- bare tetragonal SrTiO3(001), TiO2-ended, recoil ejection of Sr from the surface, one trajectory with 21.69 eV imparted along the outward normal to Sr lying 1.85 Å below the uppermost atom and held to the surface by 12 Sr-O bonds, 1.21 nm² surface cell at 0 K: r2SCAN molecular dynamics magnetic moment within the Sr's atomic spheres (at 61.48 fs) 0.00 μB, magnetic moment within the Sr's atomic spheres (at 69.83 fs) 0.00 μB, magnetic moment within the Sr's atomic spheres (at 80.58 fs) 0.00 μB, magnetic moment within the Sr's atomic spheres (at 90.57 fs) 0.00 μB, magnetic moment within the Sr's atomic spheres (at 104.59 fs) 0.04 μB, magnetic moment within the Sr's atomic spheres (at 121.5 fs) 0.05 μB